Computed values

Within DFT-PBEsol, Ti2FeH2 in I4/mmm is found to have a formation energy of -0.50 eV/atom.
trigonal Ba2LaS3 in P-3m1, trigonal was studied in MS-B86bl, where its formation energy equals -2.12 eV/atom.
trigonal InMnGaF6 in P312, trigonal was studied in DFT-PBEsol, where its formation energy equals -2.28 eV/atom.
Within DFT-HSE06, D022 VNi3 in I4/mmm is found to have a formation energy of -0.12 eV/atom.